First-principles data

gaseous TaMe4 by ωB97M-V//PBE0-D3(BJ) -> ground-state spin multiplicity 2
a-InZnO (In:Zn = 1:3), O atom (neighbours Zn at 1.91 Å (which has 5 O), Zn at 1.99 Å (4 O), Zn at 2.05 Å (4 O), In at 2.11 Å (5 O)), defect-free, quenched sample 4, 1 eV broadening, energy scale calibrated to ZnO's measured peak by r²SCAN with half a core hole (remark: such values missed their lab check; a learned potential made the glass) -> O K-edge XANES onset energy at σ = 0.25 Mb 531.45 eV, O K-edge absorption centroid position in the 528–548 eV window 539.00 eV, O K-edge NEXAFS peak position (1st of 3) 534.0 eV, O K-edge XAS peak position (peak 2 of 3) 536.4 eV, energy of the 3rd of 3 peaks in the O K-edge XAS spectrum 539.5 eV
reaction Al(CH3CH(CH2)CH3)2Cl* → Al(CH3CH(CH2)CH3)Cl* + CH3CH(CH2)CH3* on Al-terminated θ-CuAl2(001) by r²SCAN+rVV10//rev-vdW-DF2 (remark: this method puts whole depositions too far uphill) -> ΔE_rxn (species adsorbed separately) -0.05 eV
vacancy-compensated Zn-doped Pca2₁ Hf0.5Zr0.5O2, Zn on 3.12% of cation sites and vacancies on 1.56% of O sites, (001) film at -2% biaxial strain, one quasi-random Zr16Hf15ZnO63 cell, single domain, axis 1 the long one and 3 along the polarization as counted from fluorite by LDA (remark: not checked against measurements) -> piezoelectric modulus d33,f of a laterally clamped film along the surface normal -2.30 pm/V
clean Ru(0001), reaction Ru(EtCp)2 → C14H17Ru* + H* (by C-H scission; Ru(EtCp)2 = bis(ethylcyclopentadienyl)ruthenium) at a full inhibitor layer of ethanol (bound by EtOH → C2H5O* + ½ H2; 5.7 per nm²), 1.57 nm² cell, gas at 10 Pa by transition-state theory on rev-vdW-DF2//r²SCAN+rVV10 (remark: not checked against measurements; the inhibitors move aside, over an unknown barrier; with estimated vibrations) -> Arrhenius activation energy of the surface reaction starting from the adsorbed state at 250 °C 1.27 eV, log10(k/s⁻¹) from the adsorbed state at 250 °C 0.6, log10(k_rev/s⁻¹) at 250 °C 5.5, log10 of the reaction probability per impingement at T = 250 °C -13.4
reaction Rh(cod)(Cp)* → Rh(cyclo[CCHCHCHCH])(cod)* + H* on Rh(111) precovered with 5.7 NH per nm², 1.57 nm² cell, cod: 1,5-cyclooctadiene by r²SCAN+rVV10//rev-vdW-DF2 (remark: the same calculation in rev-vdW-DF2 missed its lab check on clean surfaces' barriers; any barrier to entering the layer is left out; the slab's lower magnetic state isn't used) -> Ea,app (from the gas-phase reactant) -0.53 eV
Cl-covered Si(110), reaction SiH2(g) + Cl* → SiH2Cl* (insertion in a surface bond) at a surface Si atom, 1.25 nm² cell by HSE06-D3(BJ)//r²SCAN+rVV10 with a ωB97M-V cluster correction (remark: not checked against measurements; a structure isn't fully relaxed; includes the strain of a crowded layer) -> ETS − E(separated reactants) 0.06 eV
amorphous phase of InGaZnO4 (3 K/ps quench), O atom (bonded to 2 In and 1 Ga at 1.82 to 2.21 Å), defect-free, quenched sample 2 by r2SCAN (remark: such values missed their lab check; a learned potential made the glass) -> ¹⁷O quadrupolar coupling constant C_Q 4.74 MHz, η (EFG) 0.75
a (100) superlattice of anatase TiO2 and SiO2, 1 and 1 cation planes in turn, stress-free, space group P21/m, the ideal anatase cell's axes by r²SCAN+rVV10 (remark: not checked against measurements) -> lattice parameter a 3.592 Å, unit-cell edge length b 3.519 Å, c 9.322 Å, cell volume per formula unit 29.36 Å3, maximum deviation of the cell angles from 90° 4.4 degrees
isolated slab with 10 metal-atom layers built from bulk P42/nmc HfO2 in the (112) orientation, indexed on a 3.6 × 3.6 × 5.2 Å cell, bare by PBEsol on r²SCAN+rVV10 geometries (remark: not checked against measurements; the film left that phase as it relaxed, and what it became depends on the search) -> slab energy in excess of the bulk crystal divided by the total area of both surfaces 1.360 J/m2, ΔE vs. bulk monoclinic (P21/c) 443.5 meV per cation, vacuum-level difference ΔE_vac between the two sides (absolute value) 0.01 eV
gas-phase dissociative electron attachment e⁻ + TiCl3(NMe2) → TiCl2(NMe2)⁻ + Cl by r²SCAN-D4//ωB97X-D3(BJ) (remark: not checked against measurements) -> thermodynamic threshold energy at 0 K 3.39 eV
wurtzite GaN alloyed with B at 16.7% of the cation sites, stress-free, one quasi-random Ga40B8N48 cell, single domain by r²SCAN+rVV10 (remark: this method missed its lab check) -> 31 component of the piezoelectric strain tensor d -0.8 pm/V, 15 component of the piezoelectric strain tensor d -2.0 pm/V
CF2O on Ir(211) by RPBE//rev-vdW-DF2 (remark: the same calculation in rev-vdW-DF2 missed its lab check) -> ΔE_ads (negative for stable adsorption) -0.43 eV, E_form using H2O, CH4, HF and H2 gases as references 2.57 eV
CH3CH(CH2)NCHCHNCH(CH3)CH3 adsorbate on Ni-terminated δ-Ni2Si(100) (lattice axes b < a < c) by rev-vdW-DF2 -> shortest C–Si bond length between adsorbate and surface 1.97 Å, shortest N–Ni bond length between adsorbate and surface 1.93 Å, shortest C–Ni bond length between adsorbate and surface 2.09 Å, longest C-C bond length in the adsorbate 1.54 Å, longest C-N bond length in the adsorbate 1.50 Å
m-ZrO2, interstitial H adjacent to interstitial H, charge -1, spin 1/2, about C1 symmetry, nucleus: H with 1 O at 0.98 Å and 1 Zr at 2.40 Å, part of the defect, 2.4 Å from the atom with the most spin by PBEsol on HSE06 geometries (remark: this charge is never the stable one) -> isotropic component of the ¹H hyperfine tensor 11.9 MHz, ¹H anisotropic hyperfine constant b (A∥ = a + 2b) 1.83 MHz, ∫(ρ↑ − ρ↓) dV over the atom's Voronoi cell 0.014 electrons
wurtzite Al0.67Sc0.33N with Ca on 4.17% of the cation sites and O on 4.17% of the anion sites, stress-free, one quasi-random Al30Sc16Ca2N46O2 cell by LDA -> open-circuit LA velocity along c, vL^D 8.34 km/s